Ni₂CuAl₂ (space group R3m); r2SCAN; enthalpy of formation -0.24 eV/atom